DFT results

crystal  symmetry  system  theory  remark  result  observed
YbI2  Pnma  -  PBEsol  -  Voigt–Reuss–Hill shear modulus 11.24 GPa; VRH-averaged elastic modulus E 28.57 GPa; ν_VRH 0.271; longitudinal wave velocity of the polycrystalline aggregate 2.335 km s⁻¹; shear sound speed (polycrystalline) 1.309 km s⁻¹; Debye temperature ΘD from the average sound velocity 131.3 K  -
CaFeNiSi2  I-4m2  -  HSE06  without LO-TO splitting  highest-frequency Γ mode without LO–TO splitting 392 cm⁻¹  -
monoclinic copper germanate  P2₁/c  +1.5% isotropic strain within the (001) plane  BEEF-vdW  -  density of states N(E) averaged over approximately EF ± 0.4 eV 0.476 states/eV per atom  -
delafossite CuLaO₂  -  -  HSE06  -  lattice constant a 3.835 Å; cell length c 17.04 Å; volumetric mass density 5.383 g cm⁻³; avg. NN distance rNN 1.967 Å; shortest La–neighbor distance in the first coordination shell 2.442 Å; longest La bond length in the first coordination shell 2.442 Å  a = 3.833, c = 17.092 Å (delafossite)
monoclinic PtTi₄S₁₀  C2/m  ε_biax = +3% in the (001) plane, all other strains zero  r2SCAN+rVV10  -  calculated band gap 0.48 eV  -
tetragonal AlNi₄Ti₅  P4/mmm  -  r2SCAN  -  E_form -0.35 eV/atom  -
hexagonal Cu₁₁Ir  P6̄2m  -  LDA  -  density of states N(E) averaged over approximately EF ± 0.4 eV 0.419 states/eV per atom  -
orthorhombic CoCsS₂  Immm  -  r2SCAN  -  magnetization M 0.93 μB/atom  -
monoclinic TiBaS₄  C2/c  -1% isotropic strain within the (100) plane  r2SCAN  -  lattice constant a 7.090 Å; lattice constant b 16.64 Å; cell length c 5.642 Å; volumetric mass density 3.143 g cm⁻³; avg. NN distance rNN 2.326 Å; shortest S–neighbor distance in the first coordination shell 2.063 Å  -
rhombohedral Cd₅SSeTe₃  R3m  R3m configuration, 29% heteroatomic pairs  r2SCAN  -  lattice constant a 4.486 Å; cell length c 54.92 Å; volumetric mass density 5.496 g cm⁻³; avg. NN distance rNN 2.697 Å  -
hexagonal InPdSr  P6̄2m  -  PBEsol  -  E_form -0.63 eV/atom  -
tetragonal AlCuAg₂  P4/mmm  -  PET-OMat-S (machine-learned potential)  -  min. optical phonon freq. at Γ (imag. as negative) 79.10 cm⁻¹  -